Computed values

Within r2SCAN+rVV10, one He atom on free-standing monolayer 1H-MoS2 with a vacancy of one Mo and all its six S neighbours (physisorbed) is found to have a distance from the sheet's mid-plane of 3.45 Å, a lateral distance from the defect's centre of 0.06 Å, a Bader charge of He of -0.01 e, a shortest distance from the guest He to the sheet's S of 3.83 Å, a shortest distance from the guest He to the sheet's Mo of 4.59 Å and a largest displacement of an atom of the sheet of 0.00 Å.

Within r2SCAN+rVV10, single Cd atom on freestanding 1H-WSe2 monolayer with two adjacent Se column vacancies (four Se atoms missing) (at the lowest-energy site) is found to have a distance from the sheet's mid-plane of 2.03 Å, a Bader charge of Cd of 0.36 e, a Hirshfeld moment of Cd of 0.00 μB, a net spin moment of 0.0 μB, a shortest Cd-W distance of 2.74 Å and a shortest Cd-Se distance of 2.77 Å.

isolated Ta atom on free-standing monolayer 1H-MoS2 stretched biaxially by 4%, with two closest-spaced S vacancies on opposite faces (at its landing site) was studied in r2SCAN+rVV10 (remark: this method missed its lab check), where its distance from the sheet's mid-plane equals 1.52 Å.

one F atom on free-standing graphene with a single C vacancy whose 3 rim atoms are replaced by N (at its deepest site) was studied in r2SCAN+rVV10, where its distance from the sheet's mid-plane equals 1.72 Å, its Bader charge of F equals -0.60 e, its magnetic moment in the PAW sphere of F equals 0.00 μB, its shortest distance from the guest F to the sheet's C equals 1.47 Å, its largest displacement of an atom of the sheet equals 0.58 Å and its net spin moment equals 0.00 μB.